Calculated properties

| compound | symmetry | system | observed | method | remark | result |
|---|---|---|---|---|---|---|
| cubic LiTl₂InF₆ | No. 225 | uniaxially strained by -1% along [001] | - | PET-OMAD-S (machine-learned potential) | - | energy relative to the unstrained cell 0.139 meV/atom; uniaxial stress, positive in tension -0.316 GPa |
| PtCoB2 | I-4m2 | - | - | GGA-PBE | - | density 12.17 g/cm³; mean distance to the nearest neighbour 1.997 Å; lattice constant a 3.166 Å; lattice constant c 15.00 Å; mean distance from the Pt site to its 7 nearest neighbours 2.351 Å |
| monoclinic zirconium orthosilicate | No. 13 | P = 6 GPa | ZrSiO4 (tetragonal, I41/amd) at ambient pressure: density = 4.56 g/cm³ (293 K) | GGA-PBE | - | lattice constant a 5.289 Å; lattice constant b 5.368 Å; lattice constant c 5.280 Å; density 4.566 g/cm³; mean distance to the nearest neighbour 1.815 Å; shortest distance from O to its first shell of neighbours 1.769 Å |
| PbSnNb2O6 | P4/mmm | +1.6% biaxial strain in the (100) plane | - | GGA-PBEsol | - | volume 13 Å³ per atom |
| trigonal CdHgTe₂ | No. 156 | - | - | Stillinger-Weber (force field) | - | volume 34 Å³ per atom |
| Li2CoCl4 | Cmmm | +1.5% uniaxial strain along [010] | - | GGA-PBEsol | - | volume 18 Å³ per atom |
| YSc2N3 | P-3m1 | -1.6% uniaxial strain along [1-100] | - | PET-OMAD-S+D3(BJ) (machine-learned potential) | without LO-TO splitting | top optical phonon 660 cm⁻¹ |
| trigonal lanthanum yttrium oxide | No. 156 | P = 10 GPa | - | GGA-PBEsol | - | lowest optical phonon at the zone centre (negative if imaginary) 134.0 cm⁻¹; mean electronic relative permittivity 4.809 |